First-principles data

compound	space group	system	method	remark	result
HfTiCN	P4/mmm, no. 123	neutral Ti vacancy (VTi), biaxially strained by -1% in the (001) plane (ordered-cell indices), supercell of 32 atoms	GGA-PBE	-	DOS near E$_F$ (about ±0.4 eV) 0.241 states/eV per atom
SnGeSi$_2$O$_8$	P1, no. 1	-	GGA-PBEsol	-	bulk modulus 12 GPa
NiCo$_3$Si$_2$	P2$_1$/m, no. 11	-	r2SCAN+rVV10	-	DOS near E$_F$ (about ±0.4 eV) 0.779 states/eV per atom
Ge2Sc2Se2Te3	Cm	(010) surface, 8.5 Å film	GGA-PBEsol	-	specific surface energy 0.29 J/m^2
ordered Hf$_{0.5}$Zr$_{0.5}$S$_2$	P$\bar{3}$m1, no. 164	As replacing S (AsS) (next to 3 Zr), 1 in every 16 substituted	PET-OMat-S+D3(BJ) (machine-learned potential)	-	substitutional energy 2.82 eV
B2 SiRu	-	neutral interstitial C (C$_{\mathrm{i}}$), supercell of 32 atoms	GGA-PBEsol	-	largest displacement of a host atom 0.333 Å
ZrTiSe4	P2/m	sheet, 1 layer	r²SCAN	doubtful: it includes the strain energy of another functional's geometry	formation energy per atom -1.39 eV atom⁻¹
InSc$_2$N$_3$	I4/mmm, no. 139	Ca replacing Sc (CaSc), 1 in every 10 substituted	r²SCAN	-	unit-cell edge length a 3.239 Å; cell length c 13.84 Å; mean dopant-site bond length (CN = 6) 2.397 Å; ΔV$_{atom}$/V$_{atom}$ 1.645 %
ordered Sr$_{0.2}$Ca$_{0.8}$	I4/m, no. 87	-	GGA-PBEsol	-	mean atomic volume 42.7 Å³/atom
AlCuCo$_2$(001) surface	C2/c, no. 15	8.3 Å slab	optB86b-vdW	doubtful: it includes the strain energy of another functional's geometry	specific surface energy 1.80 J/m^2
ordered PdGe$_{0.5}$Si$_{0.5}$(100) surface	Pmn2$_1$, no. 31	5.2 Å slab	GGA-PBEsol	-	specific surface energy 1.39 J/m^2
SbAsI$_6$	R3, no. 146	-	PBE+D3(BJ)	-	mass per unit volume 5.203 g/cm³; mean nearest-neighbor separation 2.889 Å; unit-cell edge length a 7.249 Å; cell length c 20.15 Å; avg. distance from Sb to its 6 NNs 3.026 Å; avg. distance from As to its 6 NNs 2.878 Å
NiPdFeMn(110) surface	Pmm2, no. 25	6.4 Å slab	GGA-PBEsol	-	DOS near E$_F$ (about ±0.2 eV) 0.880 states/eV per atom; degree of spin polarisation around E$_F$ -63.17 %; highest spin magnetic moment among all atomic sites 3.672 Bohr magnetons
Ta$_2$HfC$_3$	Immm, no. 71	neutral Ta vacancy (VTa), 30-atom supercell, referenced to the pure elements	r²SCAN	-	defect formation enthalpy ΔH$_f$ 4.96 eV
cubic Laves phase Mo$_2$Zr	-	Ta replacing Zr (TaZr), 1 in every 8 substituted	GGA-PBEsol	-	substitutional energy 0.55 eV
ScTaO4	I41md	-	GGA-PBEsol	-	unit-cell edge length a 6.727 Å; cell length c 6.271 Å
InAuMnZr(110) surface	P4mm, no. 99	9.8 Å slab	GGA-PBE	-	net magnetic moment μ 0.71 μB per atom
Sn4Mg3CdO8	-	sheet	GGA-PBEsol	doubtful: the cell and its end members may not have kept one structure	ΔE$_{mix}$ vs. isostructural 2D SnCdO$_2$ and 2D SnMgO$_2$ 3.473 meV atom⁻¹
Ruddlesden-Popper SnBa$_2$O$_4$(001) surface	-	19.8 Å slab	PW91	doubtful: it includes the strain energy of another functional's geometry	specific surface energy 0.40 J/m^2
AlY$_3$N$_4$(11$\bar{2}$0) surface	R$\bar{3}$m, no. 166	6.7 Å slab	PET-OMat-S+D3(BJ) (machine-learned potential)	-	specific surface energy 2.07 J/m^2
LiIn3	Pm-3m	-	r²SCAN	-	theoretical bandgap 0.00 eV
BiIn(100) surface	P4/nmm, no. 129	12.2 Å slab	PBE+D4	doubtful: it includes the strain energy of another functional's geometry	specific surface energy 0.62 J/m^2
GaIn$_3$Te$_2$Se$_2$	P3m1, no. 156	Si replacing In (SiIn) (next to 1 Ga and 3 Te), 16.7% Si doping	LDA	-	theoretical energy gap between occupied and unoccupied states 0.000 eV
GeSi2O6	C2	neutral Ge vacancy, 36-atom cell	r²SCAN	-	M$_{tot}$ per cell 4 Bohr magnetons; highest spin magnetic moment among all atomic sites 0.691 Bohr magnetons